Simulation summary

BaSnWO6 [P312]
functional: CHGNet 0.3.0+D3(BJ) (machine-learned potential)
remark: without LO-TO splitting
maximum zone-center phonon frequency (no LO-TO splitting): 667 cm-1

Cr2Pd [P4/nmm], at p = 2 GPa
functional: HSE12s
remark: without LO-TO splitting
maximum zone-center phonon frequency (no LO-TO splitting): 433 cm-1

Mg7ZnGe4 [P-43m]
functional: PBEsol+D3(BJ)
remark: without LO-TO splitting
maximum zone-center phonon frequency (no LO-TO splitting): 335 cm-1

antiperovskite tetramanganese nitride, uniaxial strain ε = +1% along [001]
functional: DFT-HSE06
remark: without LO-TO splitting
maximum zone-center phonon frequency (no LO-TO splitting): 561 cm-1